Calculated properties

Zr6P5 in C2/m, #12 by DFT (r2SCAN) → ρλ along the worst axis 26.5 ×10⁻¹⁶ Ω m²
CoNiPt2 in P4/mmm, #123 by DFT (r2SCAN) → ρλ along the worst axis 9.24 ×10⁻¹⁶ Ω m², spin polarisation of the current 40 %
TaNb4B6 in Cmmm by DFT (r2SCAN) → ρλ along the worst axis 13.9 ×10⁻¹⁶ Ω m²
Sc2PtAlS in P4/nmm by DFT (r2SCAN) → ρλ along the worst axis 59.1 ×10⁻¹⁶ Ω m²
Mg2AgIn in I4/mmm, #139 by DFT (r2SCAN) → ρλ along the worst axis 11.4 ×10⁻¹⁶ Ω m²
ScMnRh2 in P4/mmm, #123 by DFT (r2SCAN) → ρλ along the worst axis 14.4 ×10⁻¹⁶ Ω m², spin polarisation of the current -14 %
Ba5Ga2Ge in I4/mcm, #140 by DFT (r2SCAN) → ρλ along the worst axis 119 ×10⁻¹⁶ Ω m², spin polarisation of the current 40 %
MgZn2Ga in Cmcm, #63 by DFT (r2SCAN) → ρλ along the worst axis 22.5 ×10⁻¹⁶ Ω m²
Fe2CoSn3 in Cmmm by DFT (r2SCAN) → ρλ along the worst axis 14.9 ×10⁻¹⁶ Ω m², spin polarisation of the current 49 %
Y2Pt3InAl4 in P-4m2, #115 by DFT (r2SCAN) → ρλ along the worst axis 34.2 ×10⁻¹⁶ Ω m²
Hf2Mo3Si4 in P21/c, #14 by DFT (r2SCAN) → ρλ along the worst axis 23.6 ×10⁻¹⁶ Ω m²
Zr2Rh3Ir3 in Pmmm, #47 by DFT (r2SCAN) → ρλ along the worst axis 8.88 ×10⁻¹⁶ Ω m²